Computed values

Rb3MnBr5 in I4/mcm, no. 140 by r2SCAN+U+rVV10 (remark: the magnetic order is undecided) → largest site-resolved magnetic moment 4.39 μ_B, spontaneous magnetization 0.00 T, E(lowest non-FM order) − E(FM) 0.0 meV per magnetic atom
ZrI2 in R-3, no. 148 by r2SCAN+rVV10 → volumetric mass density 5.60 g cm⁻³, decomposition energy (negative if stable) 69 meV atom⁻¹, atomization energy per atom 3.94 eV atom⁻¹